Simulation summary

crystal & space group & functional & formation energy from the elements [eV/atom] \\
\hline
V₂₆RuN₂₇ & P-6m2 & r2SCAN meta-GGA & -1.29 \\